DFT results

With r²SCAN, we obtain for CoFe3O6 (cobalt iron oxide) (space group R3) a net magnetic moment μ of 0.50 μB per atom.
With r²SCAN, we obtain for MnCoRhSb (manganese cobalt rhodium antimonide) (space group F-43m) a volume per atom of 14.7 Å³/atom.
With r²SCAN, we obtain for Sc2CrMoN5 (scandium chromium molybdenum nitride) (space group C2/m) a net magnetic moment μ of 0.00 μB per atom.
With r²SCAN, we obtain for Gd2UO6 (space group Immm) a modulus of rigidity (G) of 66 GPa and an elastic modulus (E) of 179 GPa.
With HSE06, we obtain for CoMn2Br6 (cobalt manganese bromide) (space group Pnnm) a calculated direct gap Eg^dir of 3.17 eV.
Calculations on Sr3Y2P4 (strontium yttrium phosphide) (space group Immm) with r²SCAN yield a ρ of 3.48 g/cm3, a formation energy with respect to competing phases of 129 meV per atom, a cohesive energy Ec of 4.42 eV per atom and an electronic DOS g(EF) of 0.02 per eV per atom.
Calculations on Hf2VAu intermetallic (space group P4/nmm) with r²SCAN yield a formation energy from the elements of -0.32 eV per atom.
Calculations on NiPdF4 (nickel palladium fluoride) (space group P2_1/c) with r²SCAN+U yield a volume per atom of 12.4 Å³/atom.
Calculations on HfZrSn2O6 (space group Pc) with r²SCAN+rVV10 yield a ρ of 6.69 g/cm3, a formation energy with respect to competing phases of 55 meV per atom and a cohesive energy Ec of 6.50 eV per atom.
With r²SCAN, we obtain for Au2RuO6 (space group P42/mnm) a net magnetic moment μ of 0.00 μB per atom.
With r²SCAN+rVV10, we obtain for GeAs2Se5 (space group C2) a calculated direct gap Eg^dir of 0.94 eV.
Calculations on Be2BCN (space group Pmmn) with HSE06 yield a calculated E_gap of 2.14 eV.
Calculations on Cu3RuS8 (copper ruthenium sulfide) (space group R-3) with the RPA on formation and cohesion (on r²SCAN's orbitals) yield a random-phase-approximation (RPA) formation energy of -0.30 eV per atom and an atomisation energy per atom within the random phase approximation (RPA) of 3.49 eV per atom.
Calculations on AlCoMgMnO6 (space group R-3) with r²SCAN yield a modulus of rigidity (G) of 137 GPa and an elastic modulus (E) of 343 GPa.
With r²SCAN+rVV10, we obtain for Ru2Pd3Sb5 (ruthenium palladium antimonide) (space group Pmn2_1) a formation energy from the elements of -0.32 eV per atom.
Calculations on half-Heusler IrSbZr with r²SCAN yield a net magnetic moment μ of 0.00 μB per atom.